Calculated properties

| Formula | Functional | Remark | Migration barrier of the pair of substitutional Mn and a vacancy on Rh sites [eV] |
|---|---|---|---|
| lattice diffusion of Mn in Rh | RPBE | the same calculation in r2SCAN missed its lab check | 1.67 |